DFT results

Mn2RhCu in Pmm2, No. 25 was studied in r²SCAN, where its elastic stiffness C44 equals 99.3 GPa, its elastic stiffness C55 equals 60.9 GPa and its elastic stiffness C66 equals 118 GPa. Ca2AlO3F in P4/nmm was studied in r²SCAN shifted to the HSE06 gap, where its direct absorption onset at α = 1 μm⁻¹ equals 6.46 eV, its calculated onset energy in excess of the band gap Eg equals 1.03 eV, its direct absorption onset at α = 10 μm⁻¹ equals 7.29 eV, its direct contribution to the absorption coefficient at 589 nm equals 0.00 per μm and its ideal solar cell efficiency η (thickness L = 0.5 μm, direct absorption) equals 0.0 %. La2TeS2 in Immm, No. 71 was studied in r²SCAN+rVV10, where its calculated minimum direct band gap with spin-orbit coupling equals 2.41 eV. Y2CuAu3 in P4mm was studied in r²SCAN, where its calculated band gap equals 0.00 eV. Within r²SCAN, Ca2PtAuN in P4/mmm, No. 123 is found to have an elastic stiffness C11 of 127 GPa, an elastic stiffness C12 of 30.3 GPa, an elastic stiffness C13 of 60.0 GPa, an elastic stiffness C33 of 292 GPa, an elastic stiffness C44 of 31.2 GPa and an elastic stiffness C66 of 31.9 GPa. Within r²SCAN+rVV10, BaBi3 in C2/m, No. 12 is found to have a calculated band-gap energy (incl. SOC) of 0.00 eV. Within r²SCAN+rVV10, KGdBeSe3 in Cmcm is found to have an energy separation to the next valence band of the same spin of 0.00 eV. Within r²SCAN+U+rVV10, K2TlCrCl6 in P21/c is found to have an E_f of -1.71 eV per atom. Pd3Bi2Se in C2/c, No. 15 was studied in r²SCAN, where its Bader volume averaged over Pd sites equals 18.4 Å^3, its Bader volume averaged over Bi sites equals 23.7 Å^3 and its Bader volume averaged over Se sites equals 19.7 Å^3. Within r²SCAN+U, MgNiFe4O8 in C2/m, No. 12 is found to have an E_f of -1.85 eV per atom. Within r²SCAN, ScZrPdIn in P4mm, No. 99 is found to have a R(450 nm) of 45 %, a R(550 nm) of 52 %, a R(633 nm) of 53 % and a R(650 nm) of 53 %. Within r²SCAN, TbTiGe in P4/nmm is found to have a Ge quadrupolar coupling constant CQ (absolute value) of 6.94 MHz and a highest nuclear quadrupole resonance frequency of germanium of 1.16 MHz. C16H20N6O8Zn in P-1 was studied in r²SCAN+rVV10, where its electron mass 14° off the [1−10] direction equals 1.8 m_0, its electron mass 21° off the [11−1] direction equals 2.8 m_0 and its electron mass 20° off the [011] direction equals 8.7 m_0. ScNbFe in Amm2 was studied in r²SCAN, where its shortest Fe–Fe distance equals 2.45 Å, its dNN(Nb–Fe) equals 2.58 Å, its dNN(Sc–Fe) equals 2.91 Å and its shortest Sc–Sc distance equals 2.98 Å. Within r²SCAN, La2W2C3 in C2/m, No. 12 is found to have an unscreened plasma frequency of 3.16 eV, a vF,rms of 4.49 ×10⁵ m/s, a product of resistivity and mean free path of 23.0 ×10⁻¹⁶ Ω m², a lowest Drude plasma frequency of 2.60 eV, a ħω_p (max) of 3.70 eV and a ρλ product along the best axis of 18.3 ×10⁻¹⁶ Ω m². K3La3SnS8 in R-3m, No. 166 was studied in r²SCAN+rVV10 shifted to the HSE06 gap, where its ordinary index no at 589 nm (E ⊥ c) equals 2.41 and its index of refraction for c-polarized light (589 nm) equals 2.20.